First-principles data

Task: estimate the MS1 result for neutral Nb on the Mo site (site 2 of 5) in NbWMo14 in P4/mmm (32-atom supercell, referenced to the pure elements) (remark: doubtful: it includes the strain energy of another functional's geometry).
Answer: ΔEf -0.45 eV

Task: estimate the PBEsol result for neutral La on the Al site in LaCuAlSi2 in I-4m2 (25-atom supercell, referenced to the pure elements).
Answer: ΔEf 1.94 eV

Task: estimate the LDA result for neutral Se on the S site (site 2 of 3) in Ge7S3SeTe3 in P1 (70-atom supercell, referenced to the pure elements) (remark: doubtful: it includes the strain energy of another functional's geometry).
Answer: ΔEf 0.09 eV

Task: estimate the PET-OMAD-S (machine-learned potential) result for a neutral Ar interstitial in ordered ZrTiGe0.5Si0.5 in P4mm (24-atom supercell, referenced to the pure elements).
Answer: ΔEf 6.16 eV

Q: What does MACE-MPA-0+D3(BJ) (machine-learned potential) give for a neutral Hf-site vacancy (4-fold site) in ordered Hf0.75Zr0.25S1.25Te0.75 in Pm (24-atom supercell, referenced to the pure elements)?
A: The ΔEf is 5.24 eV.

Q: What does SevenNet-l3i5 (machine-learned potential) give for a neutral Zr vacancy (next to 4 Si and 3 Zn) in Zr2ZnSi in Amm2 (28-atom cell, from the pure elements)?
A: The ΔEf is 3.66 eV.

Task: estimate the MACE-MPA-0 (machine-learned potential) result for a neutral Pd-site vacancy (site 1 of 5) in Y3TaPd12 in P4/mmm (32-atom supercell, referenced to the pure elements).
Answer: ΔEf 1.63 eV

Task: estimate the MACE-MPA-0 (machine-learned potential) result for neutral Co on the Zr site in ZrCo3Si2 in P6/mmm (36-atom supercell, referenced to the pure elements).
Answer: ΔEf 3.45 eV

Task: estimate the LDA result for a neutral Br-site vacancy (next to 1 Cu) in CuZrBr6 in C2 (32-atom supercell, referenced to the pure elements) (remark: doubtful: it includes the strain energy of another functional's geometry).
Answer: ΔEf 0.98 eV

Q: What does rMS-RPBEl give for a neutral Hf-site vacancy (next to 3 C and 3 N) in Hf2TaC2N in P3m1 (54-atom supercell, referenced to the pure elements) (remark: doubtful: it includes the strain energy of another functional's geometry)?
A: The ΔEf is 4.56 eV.

Task: estimate the rev-vdW-DF2 result for a neutral Ge-site vacancy in SnGeBi2Te5 in R3m (36-atom supercell, referenced to the pure elements) (remark: doubtful: it includes the strain energy of another functional's geometry).
Answer: ΔEf 1.50 eV

Q: What does MACE-MPA-0+D3(BJ) (machine-learned potential) give for a neutral Sb-site vacancy in KInSbH in R3m (52-atom supercell, referenced to the pure elements)?
A: The ΔEf is 1.78 eV.

Task: estimate the rVV10 result for a neutral Ag-site vacancy in RuAg2Zn5 in Fmmm (32-atom supercell, referenced to the pure elements) (remark: doubtful: it includes the strain energy of another functional's geometry).
Answer: ΔEf 0.01 eV

Q: What does r2SCAN give for a neutral Mg-site vacancy in Ba2MgP2 in Ibam (30-atom supercell, referenced to the pure elements)?
A: The ΔEf is 2.95 eV.

Task: estimate the r2SCAN result for neutral S on the Te site (next to 4 Hg) in ordered Cd0.25Hg0.75S0.5Te0.5 in Amm2 (32-atom supercell, referenced to the pure elements).
Answer: ΔEf -0.09 eV

Q: What does vdW-DF2 give for neutral Mg on the La site in CaMg2LaAg4 in R-3m (32-atom supercell, referenced to the pure elements) (remark: doubtful: it includes the strain energy of another functional's geometry)?
A: The ΔEf is 0.18 eV.